First-principles data

* (114)-oriented Cu4 Ge4 Nd3 surface (#71): r2SCAN meta-GGA surface energy 1.2 J/m^2
* (001)-oriented Co2 Rh1 surface (#12): r2SCAN meta-GGA surface energy 2.3 J/m^2
* Mg5TeSe3S (R-3m): r2SCAN meta-GGA shear modulus of elasticity 44 GPa, E-modulus 108 GPa
* Br1 In1 Sn2 Te2 (#11): r2SCAN+rVV10 D_calc 5.93 g/cc, cohesive energy 3.10 eV atom⁻¹
* LaNiAl (P-62m): r2SCAN meta-GGA D_calc 6.20 g/cc, energy relative to competing phases 39 meV per atom, cohesive energy 4.55 eV atom⁻¹, density of states at the Fermi level 0.78 per eV per atom
* Sm3Ni3Sb4 (I-43d): r2SCAN meta-GGA D_calc 8.47 g/cc, energy relative to competing phases 36 meV per atom, density of states at the Fermi level 0.62 per eV per atom
* Al1 Ba2 Li1 O4 (#36): r2SCAN meta-GGA D_calc 4.32 g/cc, energy relative to competing phases 124 meV per atom, cohesive energy 5.36 eV atom⁻¹
* Co1 S1 Sb1 (#198): r2SCAN meta-GGA net spin moment 0.0 μ_B/atom